compound  system  theory  remark  result
Hf(OMe)4 adsorbed on Si0.5Ge0.5(100)-(2×1), with one H on each dimer atom  coverage 0.82 per nm², intact  RPBE-D3//r²SCAN+rVV10  not checked against measurements; one random arrangement of the alloy; counts from the monomer, though the vapour can be largely dimers; at best metastable, as a reacted form is lower in r2SCAN+rVV10  Ead (negative values indicate attraction to the surface) -0.52 eV
SiHMe3 adsorbed on amorphous HfO2 with 6.7 OH per nm²  coverage 0.84 per nm², intact  ωB97M-V//r²SCAN+rVV10  not checked against measurements; one small patch, and a learned potential made the glass  Ead (negative values indicate attraction to the surface) -0.80 eV
adsorbed SiH3F on Si-terminated NiSi2(111)  -  r²SCAN+rVV10//rev-vdW-DF2  the same calculation in rev-vdW-DF2 missed its lab check  adsorption energy, with more negative values meaning stronger binding -0.25 eV; formation energy relative to HF(g), SiH4(g) and H2(g) -1.41 eV
SF6 on fluorinated r-TiO2(110) with terminal and bridging F densities of 5.2 and 5.2 nm⁻²  not dissociated, surface concentration 0.87E14 cm-2  r²SCAN+rVV10  not checked against measurements; depends on the slab's thickness; the surface is metastable, as it has a lower form  Ead (negative values indicate attraction to the surface) -0.27 eV
C2H4 adsorbed on Mo(110)  -  RPBE//rev-vdW-DF2  the same calculation in rev-vdW-DF2 missed its lab check  adsorption energy, with more negative values meaning stronger binding -0.95 eV; energy of formation from CH4(g) and H2(g) 1.48 eV
ZrCl4 adsorbed on bare cubic TaN(100), distorted  coverage 0.65 per nm², intact  rev-vdW-DF2  the same calculation in r2SCAN+rVV10 missed its lab check; the thin slab distorts; the surface is metastable, as it has a lower form  Ead (negative values indicate attraction to the surface) -4.08 eV
Cl atom adsorbed on the Si-terminated (112) surface of tetragonal MoSi2  -  r²SCAN+rVV10//rev-vdW-DF2  the same calculation in rev-vdW-DF2 missed its lab check  adsorption energy, with more negative values meaning stronger binding -3.88 eV; energy of formation from HCl(g) and H2(g) -1.61 eV
CH3CH(CH3)NH2 adsorbed on Rh(111)  -  optB88-vdW//rev-vdW-DF2  the same calculation in rev-vdW-DF2 missed its lab check  adsorption energy, with more negative values meaning stronger binding -1.49 eV; formation energy relative to CH4(g), NH3(g) and H2(g) 0.59 eV